Calculated properties

| compound | symmetry | case | lab value | functional | remark | static ε_r |
|---|---|---|---|---|---|---|
| potassium tellurate(IV) | P3̄ | -1.5% biaxial strain in the (0001) plane | - | DFT (PBEsol) | - | 7 |
| ordered Mg₀.₅Cd₀.₅Se | R3m | - | - | r2SCAN meta-GGA | - | 8 |
| zinc-blende cadmium(II) selenide | - | - | CdSe (P63mc): static permittivity = 10.2 (300 K, for longitudinal acoustic mode) | PBE+D3(BJ) | doubtful | 12 |
| matlockite-type barium hydride chloride | - | - | - | RPBE | - | 12 |